orthorhombic Al3As3BSb [Amm2] | HSE06 hybrid DFT (remark: doubtful: it includes the strain energy of another functional's geometry) | alloy formation enthalpy from the Amm2 parent compounds Al3BSb4 and Al3BAs4: -47.57 meV atom⁻¹